crystal	space group	case	method	remark	result
VMoO₅ (vanadium molybdenum oxide)	No. 8	-	HSE06	doubtful: the k-points may have missed a band edge, or a crossing of bands	electronic density of states near the Fermi level (within about 0.4 eV) 0.117 states/eV per atom
U-Au-Al compound UAu₂Al	No. 62	La_{U}, substituted fraction x = 1/8	HISS	not the ground state	electronic density of states near the Fermi level (within about 0.4 eV) 0.319 states/eV per atom; spin polarization near the Fermi level 10.07 %; total spin magnetic moment of the cell 15.83 μ_B; maximum local spin moment 2.652 μ_B
VSnS₄ (vanadium tin sulfide)	No. 74	-	HSEsol	-	electronic density of states near the Fermi level (within about 0.4 eV) 0.118 states/eV per atom; spin polarization near the Fermi level 57.32 %; maximum local spin moment 1.167 μ_B
Fe7Pt6	R-3m	-	BEEF-vdW	-	electronic density of states near the Fermi level (within about 0.4 eV) 0.822 states/eV per atom; spin polarization near the Fermi level -17.33 %; maximum local spin moment 2.690 μ_B